Calculated properties

When Fe2TiV3P6O24 (space group P1, triclinic) is calculated with r2SCAN+U, the elastic constant C45 is -5.6 GPa, the elastic constant C46 is -3.9 GPa and the elastic constant C56 is 2.8 GPa.
We ran r2SCAN+rVV10 on C11H19NO (space group P-1, triclinic) and found that its energy offset between the first and second valence bands is 0.14 eV.
We ran r2SCAN+rVV10 on AuLaS2 (space group C2/m, monoclinic) and found that its distance to the convex hull is 141 meV per atom, its cohesive energy (E_coh) is 5.05 eV per atom, its crystal density is 6.05 g cm⁻³ and its spin-orbit-corrected formation energy per atom is -1.486 eV per atom.
When ordered Zr2Se2.5S0.5 (space group C2/m, monoclinic) is calculated with r2SCAN, the average atomic basin volume of zirconium from Bader analysis is 13.8 Å^3, the average atomic basin volume of selenium from Bader analysis is 30.3 Å^3 and the average atomic basin volume of sulfur from Bader analysis is 21.8 Å^3.
We ran r2SCAN on InZn2Ti3 (space group P4/mmm, tetragonal) and found that its shear elastic modulus is 67.0 GPa, its elastic modulus (E) is 167 GPa, its Poisson's ratio σ is 0.25, its crystal density is 6.46 g cm⁻³, its bulk modulus B is 109 GPa and its universal anisotropy factor AU is 0.63.
When RhMg3Y (space group P2_1/m, monoclinic) is calculated with r2SCAN, the ΔHf is -0.38 eV per atom.
When GaTlNa2Se4 (space group I-42m, tetragonal) is calculated with HSE06, the theoretical minimum direct band gap is 2.16 eV, the theoretical electronic band gap Eg with SOC included is 1.96 eV and the theoretical spin-orbit-corrected direct band-gap energy is 2.11 eV.
When Zn2Sr5Ba4 (space group P2/m, monoclinic) is calculated with r2SCAN, the Vzz at the Zn nucleus is -3.49 ×10²¹ V/m², the EFG asymmetry (Zn) is 0.03, the unsigned quadrupole coupling constant (QCC) of Zn is 10.3 MHz and the highest nuclear quadrupole resonance frequency of zinc is 3.09 MHz.